Calculated properties

[r2SCAN+rVV10] TaMnCo2 [Fm-3m], point defect V(Ta)⁰, 32-atom cell, from the pure elements: defect formation enthalpy ΔHf = 4.47 eV
[r2SCAN+rVV10] ordered InP0.625Sb0.375 [Pm], point defect O(i)⁰, 32-atom cell, from the pure elements: defect formation enthalpy ΔHf = -1.85 eV
[BLYP] W2Mo3AlN6 [P3m1], point defect V(W)⁰ (site 2 of 2), 48-atom cell, from the pure elements (remark: doubtful: it includes the strain energy of another functional's geometry): defect formation enthalpy ΔHf = 0.75 eV
[r2SCAN+rVV10] ordered In0.4Ga0.6P [C2], point defect P(i)⁰, 30-atom cell, from the pure elements: defect formation enthalpy ΔHf = 3.33 eV
[PET-OMat-S (machine-learned potential)] La2Sc2Ge2N [I4/mmm], point defect V(Sc)⁰, 35-atom cell, from the pure elements: defect formation enthalpy ΔHf = 2.62 eV
[HSE06 hybrid DFT] PbSnS2 [C2/m], point defect V(S)⁰ (site 4 of 4), 48-atom cell, from the pure elements (remark: doubtful: it includes the strain energy of another functional's geometry): defect formation enthalpy ΔHf = 1.70 eV
[r2SCAN+D3(BJ)] ordered Cd0.75Zn0.25S0.25Se0.75 [Pm], point defect V(Se)⁰ (site 1 of 3), 32-atom cell, from the pure elements: defect formation enthalpy ΔHf = 2.48 eV
[PET-MAD-S 1.6 (machine-learned potential)] Zr6FeSn2 [P-62m], neutral Sn interstitial, 27-atom cell, from the pure elements: defect formation enthalpy ΔHf = 2.20 eV